Simulation summary

Q: What does r2SCAN give for In3Ga2As2Sb3 (F222)?
A: The calculated E_LUMO − E_HOMO is 0.000 eV.

Task: estimate the HSE06 result for Ge substituting for As in LaAsP (P21/c) (12.5% Ge).
Answer: calculated E_LUMO − E_HOMO 0.000 eV